Calculated properties

GGA-PBEsol run on F7FrY2 (space group Cmmm, #65), V_{F}^× center (site 3 of 3), 30-atom supercell, referenced to the pure elements finished: defect formation enthalpy ΔH_f = 6.40 eV